[RPBE//r2SCAN+rVV10] HfF4(-111), reaction HfH4* → Hf vacancy + HfH4(g) at a top Hf atom (originally bonded to 6 F), 1.78 nm² cell (remark: not checked against measurements): ΔE_des of the etch product = 2.59 eV
[B3LYP-D4/C-PCM] third transition structure of water cleaving the Si-Ge bond of Si(GeH3)(OH)2-GeH3 (SiGe cluster model) in aqueous solution, 4 further explicit waters, in pure water, associative path; at this point: H transfer: d(Si–Ge) for the bond to the leaving group = 5.248 Å, magnitude of the imaginary vibrational frequency = 610 cm⁻¹
[r2SCAN+rVV10 on rescaled rev-vdW-DF2 geometries] atomic N on the Al/Ru-terminated RuAl(110) surface, 1.3 N atoms/nm², most stable site (remark: the same calculation in rev-vdW-DF2 missed its lab check on pure metals; the slab may have a lower magnetic state): binding energy of N to the surface with respect to gaseous NH3 minus 3/2 H2 (negative when exothermic) = -0.01 eV
[HSE06 hybrid DFT] interstitial H near the interface of SiO2 on Ge(001), 4.2 Å into the Ge from interface 2, bonded to 2 Ge at charge +1, bonded to 1 Ge at charge -1 (remark: one site in one model; its depth differs with its charge): net spin magnetic moment in charge state -1 = 0.00 μ_B, length of the shortest bond formed by the H atom, with Ge, charge state -1 = 1.547 Å, atomic charge of H in the intrinsic atomic orbital basis, charge state -1 = -0.05 e